Simulation summary

When La4PTe3 in Pm-3m is calculated with LDA, the formation energy is -1.56 eV per atom.
When Pb3BaSe4 in Pm-3m is calculated with PBE, the formation energy is -0.93 eV per atom.
We ran r2SCAN on TiO2 in Pnma and found that its formation energy is -3.30 eV per atom. Experiment gives TiO2 (tetragonal (γ)) a formation enthalpy of -944 kJ/mol (298 K).
We ran PET-OMAD-S (machine-learned potential) on GaAl2N3 in I-4m2 and found that its formation energy is -1.18 eV per atom.
When Zr2HfC3 in I4/mmm is calculated with PBEsol, the formation energy is -0.96 eV per atom.
We ran PBEsol on WSiC2 in P-4m2 and found that its formation energy is 0.45 eV per atom.
We ran PBEsol on rocksalt HfN in Fm-3m and found that its formation energy is -1.87 eV per atom. Experiment gives it a formation enthalpy of -88.2 kcal/mol (B1, 298 K).
When AlB2-type ZrB2 in P6/mmm is calculated with LDA (remark: doubtful: it includes the strain energy of another functional's geometry), the formation energy is -1.15 eV per atom. In experiments on ZrB2 (P6/mmm), the formation enthalpy is -308.78 kJ/mol.
We ran PET-OMAD-S (machine-learned potential) on Li3Ga2 in R-3m and found that its formation energy is -0.34 eV per atom.
When Re2Nb in P-3m1 is calculated with PET-OMAD-S (machine-learned potential), the formation energy is -0.03 eV per atom.
We ran PET-OMAD-S (machine-learned potential) on ZnKP in P63/mmc and found that its formation energy is -0.45 eV per atom.
We ran LDA on Nb2HfZrN4 in P-6m2 (remark: doubtful: it includes the strain energy of another functional's geometry) and found that its formation energy is -1.83 eV per atom.
We ran PET-OMAD-S (machine-learned potential) on YScN2 in R3m and found that its formation energy is -1.62 eV per atom.
When ordered Na0.5Li2.5Sb in P3m1 is calculated with BLYP+D3(BJ), the formation energy is -0.74 eV per atom.
We ran MACE-MPA-0 (machine-learned potential) on Ti2InN in P63/mmc and found that its formation energy is -1.12 eV per atom.
When MoTa in P4/nmm is calculated with r2SCAN, the formation energy is -0.14 eV per atom.
When Ru3Ta2Ti in P4/mmm is calculated with r2SCAN+SOC, the formation energy is -0.52 eV per atom.
We ran PBEsol on BV2 in P-3m1 and found that its formation energy is -0.18 eV per atom.
When RuCuAl in I4mm is calculated with PET-OMat-S (machine-learned potential), the formation energy is -0.18 eV per atom.
When Cu2Ru in I4/mmm is calculated with LDA (remark: doubtful: it includes the strain energy of another functional's geometry), the formation energy is 0.27 eV per atom.
We ran PBEsol on Al3PAs2 in I-4m2 and found that its formation energy is -0.47 eV per atom.
When V2ZrC3 in I4/mmm is calculated with PET-OMat-S (machine-learned potential), the formation energy is -0.47 eV per atom.
We ran LDA on ordered Cd0.5Zn0.5Se in P3m1 and found that its formation energy is -0.58 eV per atom.
We ran PBEsol on CuPt2 in P-3m1 and found that its formation energy is -0.10 eV per atom.